hybrid DFT (HSE06) run on N_Si substitutional impurity at the NiSi(010)∥Si(001) interface, areal density 1.69 × 10¹⁴ cm⁻² (remark: another sort of site lies lower; a nearly equal site gives another shift; a lone dopant may differ; an idealized interface; the same calculation in r2SCAN failed its lab check) finished: segregation energy (from the interior of Si) = -1.90 eV, segregation energy (from the interior of NiSi) = -3.48 eV, partition energy (inside NiSi less inside Si) = 1.58 eV, shift of the electron barrier (doped less clean) = 0.14 eV
hybrid DFT (HSE06) run on substitutional B impurity (Ge or Si site) at the Si0.5Ge0.5-on-Si(110) interface, areal density 1.19 × 10¹⁴ cm⁻² (remark: the alloy is an ordered stand-in) finished: segregation energy (from the interior of Si) = -0.25 eV, segregation energy (from the interior of Si0.5Ge0.5) = 0.09 eV, partition energy (inside Si0.5Ge0.5 less inside Si) = -0.34 eV
hybrid DFT (HSE06) run on CoSi2(001)/Si(001) interface with 1/2 ML of Co and Ga substituted for Si, areal density 1.69 × 10¹⁴ cm⁻² (remark: the contact is strongly strained; an idealized interface; the same calculation in r2SCAN failed its lab check) finished: segregation energy (from the interior of Si) = -0.88 eV, segregation energy (from the interior of CoSi2) = -0.53 eV, partition energy (inside CoSi2 less inside Si) = -0.35 eV
DFT (r2SCAN) run on Sc impurity on the Ni site at the interface between NiSi0.5Ge0.5(010) and Si0.5Ge0.5(001), areal density 0.81 × 10¹⁴ cm⁻² (remark: another sort of site lies lower; an idealized interface; this method failed its lab check) finished: segregation energy (from the interior of NiSi0.5Ge0.5) = -1.39 eV, shift of the electron barrier (doped less clean) = -0.06 eV
DFT (r2SCAN) run on Sn in place of Ga or In at the interface of In0.5Ga0.5As on InP(001), 1.43×10¹⁴ per cm² finished: segregation energy (from the interior of InP) = -0.18 eV, segregation energy (from the interior of In0.5Ga0.5As) = 0.04 eV, partition energy (inside In0.5Ga0.5As less inside InP) = -0.22 eV
hybrid DFT (HSE06) run on Sb_Si at the NiSi(001)/Si(001) interface, areal density 1.12 × 10¹⁴ cm⁻² (remark: the contact is strongly strained; the reference site may not be converged; a lone dopant may differ; an idealized interface; the same calculation in r2SCAN failed its lab check) finished: segregation energy (from the interior of Si) = -1.29 eV, segregation energy (from the interior of NiSi) = -1.60 eV, partition energy (inside NiSi less inside Si) = 0.31 eV
DFT (r2SCAN) run on H in an interstitial site at the interface between NiSi(001) and the Si(001) substrate, areal density 0.56 × 10¹⁴ cm⁻² (remark: the contact is strongly strained; an idealized interface; this method failed its lab check) finished: segregation energy (from the interior of Si) = -1.63 eV, segregation energy (from the interior of NiSi) = -1.06 eV
DFT (r2SCAN) run on Sn_Si substitutional impurity at the NiSi(010)∥Si(001) interface, areal density 0.84 × 10¹⁴ cm⁻² (remark: an idealized interface; this method failed its lab check) finished: segregation energy (from the interior of Si) = -0.39 eV, segregation energy (from the interior of NiSi) = -0.90 eV, shift of the electron barrier (doped less clean) = -0.03 eV
hybrid DFT (HSE06) run on As_Si substitutional impurity at the Ti5Si3(10-11)∥Si(001) interface, areal density 1.69 × 10¹⁴ cm⁻² (remark: another sort of site lies lower; the contact is strongly strained; an idealized interface; the same calculation in r2SCAN failed its lab check) finished: segregation energy (from the interior of Si) = -1.17 eV, segregation energy (from the interior of Ti5Si3) = 0.04 eV, partition energy (inside Ti5Si3 less inside Si) = -1.21 eV
hybrid DFT (HSE06) run on As_Si substitutional impurity at the NiSi(010)∥Si(001) interface, areal density 1.69 × 10¹⁴ cm⁻² (remark: a nearly equal site gives another shift; an idealized interface; the same calculation in r2SCAN failed its lab check) finished: segregation energy (from the interior of Si) = -0.65 eV, segregation energy (from the interior of NiSi) = -0.81 eV, partition energy (inside NiSi less inside Si) = 0.15 eV, shift of the electron barrier (doped less clean) = -0.21 eV
hybrid DFT (HSE06) run on arsenic replacing silicon at the interface of TiN(111) with 4H-SiC(0001), areal density 3.05 × 10¹⁴ cm⁻² (remark: the reference site may not be converged; a lone dopant may differ; an idealized interface; the same calculation in r2SCAN failed its lab check on Si and Ge) finished: segregation energy (from the interior of 4H-SiC) = -0.74 eV
hybrid DFT (HSE06) run on Al-for-Ge/Si substitution at the NiSi0.5Ge0.5(10-1)/Si0.5Ge0.5(111) heterointerface, areal density 1.88 × 10¹⁴ cm⁻² (remark: a nearly equal site gives another shift; an idealized interface; the same calculation in r2SCAN failed its lab check) finished: segregation energy (from the interior of Si0.5Ge0.5) = -1.38 eV, segregation energy (from the interior of NiSi0.5Ge0.5) = -0.07 eV, partition energy (inside NiSi0.5Ge0.5 less inside Si0.5Ge0.5) = -1.32 eV, shift of the electron barrier (doped less clean) = 0.03 eV
hybrid DFT (HSE06) run on Pt substituting for Au at the Au(001)/InP(001) interface, areal density 1.43 × 10¹⁴ cm⁻² (remark: an idealized interface; the same calculation in r2SCAN failed its lab check on Si and Ge) finished: segregation energy (from the interior of Au) = -0.31 eV, shift of the electron barrier (doped less clean) = 0.04 eV
DFT (r2SCAN) run on O substituting for As at the Al(001)/GaAs(001) interface, As-terminated, areal density 1.56 × 10¹⁴ cm⁻² (remark: a nearly equal site gives another shift; an idealized interface; this method failed its lab check on Si and Ge) finished: segregation energy (from the interior of GaAs) = -1.26 eV, shift of the electron barrier (doped less clean) = -0.25 eV
DFT (r2SCAN) run on substitutional Pb impurity (Ge or Si site) at the Si0.5Ge0.5-on-Si(111) interface, areal density 0.65 × 10¹⁴ cm⁻² (remark: the alloy is an ordered stand-in) finished: segregation energy (from the interior of Si) = -0.04 eV, segregation energy (from the interior of Si0.5Ge0.5) = -0.11 eV, shift of the band offsets (Si0.5Ge0.5 less Si) = 0.00 eV
DFT (r2SCAN) run on K interstitial at the rough Si(001)/SiO2 interface, areal density 0.42 × 10¹⁴ cm⁻² (remark: a nearly equal site gives another shift; an idealized interface; this method failed its lab check) finished: segregation energy (from the interior of Si) = -5.44 eV
DFT (r2SCAN) run on N_Ge at the GaAs/Ge(001) heterointerface, areal density 1.55 × 10¹⁴ cm⁻² finished: segregation energy (from the interior of Ge) = -0.39 eV
DFT (r2SCAN) run on Al_Si substitutional impurity at the PdSi(001)∥Si(111) interface, areal density 1.3 × 10¹⁴ cm⁻² (remark: an idealized interface; this method failed its lab check) finished: segregation energy (from the interior of Si) = -2.00 eV, segregation energy (from the interior of PdSi) = -0.14 eV, partition energy (inside PdSi less inside Si) = -1.86 eV, shift of the electron barrier (doped less clean) = 0.03 eV
hybrid DFT (HSE06) run on Tl_Ge or Tl_Si at the interface between Si and the Si0.75Ge0.25(001) substrate, areal density 1.66 × 10¹⁴ cm⁻² (remark: the alloy is an ordered stand-in) finished: segregation energy (from the interior of Si0.75Ge0.25) = -0.03 eV, segregation energy (from the interior of Si) = -0.19 eV, partition energy (inside Si less inside Si0.75Ge0.25) = 0.16 eV
hybrid DFT (HSE06) run on As in place of Si at the interface of PtSi(001) on Si(001), 0.84×10¹⁴ per cm² (remark: a nearly equal site gives another shift; the reference site may not be converged; an idealized interface; the same calculation in r2SCAN failed its lab check) finished: segregation energy (from the interior of Si) = -0.93 eV, segregation energy (from the interior of PtSi) = -1.89 eV, partition energy (inside PtSi less inside Si) = 0.96 eV
DFT (r2SCAN) run on C49-TiSi2(131)/Si(111) interface with Y substituted for Ti, areal density 1.3 × 10¹⁴ cm⁻² (remark: an idealized interface; this method failed its lab check) finished: segregation energy (from the interior of C49-TiSi2) = -1.64 eV, shift of the electron barrier (doped less clean) = -0.10 eV
hybrid DFT (HSE06) run on TiC(111) contact to 4H-SiC(0001) with interstitial F at the interface, areal density 3.05 × 10¹⁴ cm⁻² (remark: the reference site may not be converged; a lone dopant may differ; an idealized interface; the same calculation in r2SCAN failed its lab check on Si and Ge) finished: segregation energy (from the interior of 4H-SiC) = -4.23 eV, segregation energy (from the interior of TiC) = -1.75 eV, partition energy (inside TiC less inside 4H-SiC) = -2.48 eV
DFT (r2SCAN) run on Pb_Ge at the GaAs/Ge(001) heterointerface, areal density 1.55 × 10¹⁴ cm⁻² finished: segregation energy (from the interior of Ge) = -0.24 eV, shift of the band offsets (GaAs less Ge) = 0.06 eV
DFT (r2SCAN) run on Mo_Ti at the C54-TiSi2(111)/Si(001) interface, areal density 0.56 × 10¹⁴ cm⁻² (remark: an idealized interface; this method failed its lab check) finished: segregation energy (from the interior of C54-TiSi2) = -0.07 eV, shift of the electron barrier (doped less clean) = -0.01 eV